formula & system & method & remark & result \\
\hline
free-standing (211) slab of antipolar orthorhombic (Pbca) HfO2 with 5 cation layers & planes indexed in a 10.0 × 5.2 × 5.0 Å lattice, strained by -3% along both in-plane axes, bare surfaces & r²SCAN+rVV10 & not checked against measurements & average bond distance in metal layer 1 counting inward from the surface (mean of top and bottom) 2.090 Å; average bond distance in metal layer 2 counting inward from the surface (mean of top and bottom) 2.107 Å; average bond distance in metal layer 3 counting inward from the surface (mean of top and bottom) 2.107 Å \\
free-standing ZrO2 slab (parent phase: monoclinic P21/c, orientation: (010), cation layers: 6) & adsorbate density 1 HCl/27 Å² on each face & r²SCAN+rVV10 & not checked against measurements & average bond distance in metal layer 1 counting inward from the surface (mean of top and bottom) 2.175 Å; average bond distance in metal layer 2 counting inward from the surface (mean of top and bottom) 2.139 Å; average bond distance in metal layer 3 counting inward from the surface (mean of top and bottom) 2.143 Å \\
isolated slab with 8 metal-atom layers built from bulk ferroelectric Pca21 Hf0.5Zr0.5O2 in the (001) orientation & polar axis: c, cation order: alternating Hf/Zr planes, substitution: 2 F for one O, substitutions per face: 2 per 26 Å² cell, face labels: by as-cut polarization & r²SCAN+rVV10 & not checked against measurements; the film left that phase as it relaxed, and what it became depends on the search & average nearest-neighbour bond length in cation plane 1 starting from the polarisation's positive face 2.086 Å; average nearest-neighbour bond length in cation plane 2 starting from the polarisation's positive face 2.121 Å; average nearest-neighbour bond length in cation plane 3 starting from the polarisation's positive face 2.118 Å; average nearest-neighbour bond length in cation plane 4 starting from the polarisation's positive face 2.118 Å; average nearest-neighbour bond length in cation plane 5 starting from the polarisation's positive face 2.118 Å; average nearest-neighbour bond length in cation plane 6 starting from the polarisation's positive face 2.118 Å \\